| Compound | Case | Theory | Remark | Switching barrier [meV per formula unit] |
|---|---|---|---|---|
| cation-deficient wurtzite ZnO with 4.17% of cation sites vacant to compensate Al on 8.33% of cation sites | zero stress, single Zn42Al4O48 SQS, lowest-energy unconstrained switching path found, 48 f.u. reversed | r²SCAN+rVV10 | not checked against measurements | 48.0 |